Simulation summary

Calculations on W5Nb in P4/mmm, #123 with DFT (PBEsol) yield a density of states within about 0.2 eV of the Fermi level of 0.423 states/eV per atom. With rMS-RPBEl, we obtain for HfTiGe in P4/nmm, #129 ((110) plane strained biaxially by +3%) a density of states within about 0.2 eV of the Fermi level of 0.781 states/eV per atom. Calculations on Fe6In2N in P4/mmm, #123 with DFT (PBEsol) (remark: doubtful) yield a density of states within about 0.2 eV of the Fermi level of 0.801 states/eV per atom and a spin polarisation near the Fermi level of -51.48 %. With DFT (PBEsol), we obtain for Co7Pt in Fm-3m, #225 (+3% (001) biaxial strain, out-of-plane dimension fixed) a density of states within about 0.2 eV of the Fermi level of 1.230 states/eV per atom, a spin polarisation near the Fermi level of -75.61 %, a largest spin moment on one atom of 1.828 μB and a mean in-plane stress, positive in tension of 13.69 GPa.